We ran PBEsol on Sr2IrH5 (I4mm) (+1.2% uniaxial strain along [001]) and found that its volume per atom is 14 Å3/atom.
We ran PET-OMAD-S (machine-learned potential) on hexagonal Pd2Cu (No. 194) and found that its volume per atom is 14 Å3/atom.
When rhombohedral Pt5Ag3 (No. 166) is calculated with MS0, the volume per atom is 15 Å3/atom.
When tetragonal TiSi4C5 (No. 82) is calculated with GFN1-xTB (tight binding), the volume per atom is 11 Å3/atom.
When rhombohedral Cd4SSeTe2 (No. 160) (-0.5% biaxial strain in the (0001) plane) is calculated with LDA, the volume per atom is 29 Å3/atom.
We ran PBEsol on tetragonal TiNbCoSi2 (No. 119) and found that its volume per atom is 15 Å3/atom.
We ran r2SCAN on BaCaLi2P2 (P-3m1) and found that its volume per atom is 22 Å3/atom.
We ran LC-ωPBE on orthorhombic CsRbPdH4 (No. 47) and found that its volume per atom is 23 Å3/atom.
We ran PBEsol on cubic Ba2ZrTiO6 (No. 225) and found that its volume per atom is 13 Å3/atom.
We ran LAK on tetragonal B2NP (No. 122) (at 1.5 GPa) and found that its volume per atom is 9 Å3/atom.
We ran GAM on Ta3Ga (P4/mmm) and found that its volume per atom is 17 Å3/atom.
We ran r2SCAN on tetragonal SrAl2Te4 (No. 125) (-2% biaxial strain in the (110) plane) and found that its volume per atom is 33 Å3/atom.
When MgCd2HgTe4 (P2/m) is calculated with PBEsol, the volume per atom is 27 Å3/atom.
When rhombohedral Cd5PbSSe5 (No. 146) is calculated with WC, the volume per atom is 28 Å3/atom.
We ran PET-MAD-S 1.6 (machine-learned potential) on monoclinic CaO2 (No. 15) and found that its volume per atom is 12 Å3/atom.
When orthorhombic LaLu2Ga2 (No. 69) is calculated with r2SCAN, the volume per atom is 26 Å3/atom.